an N dangling bond (backed by three Ga) near the interface of Al2O3 on GaN(0001), 1.0 Å into the GaN from interface 2, the N face, (000-1), of GaN against Al2O3, total charge +1, reaction: among the atoms of N-H + H on an anion, a step that breaks N-H, O-H, Al-O, Al-O and Al-O and forms N-H, O-Al and O-H
functional: HISS
remark: one path at one site in one model; a more direct path may be much lower; more than one step, with one saddle converged; not checked against measurements
relative TS energy (reference: neutral dangling bond alone + H2 gas + hole at Ev of GaN): -2.87 eV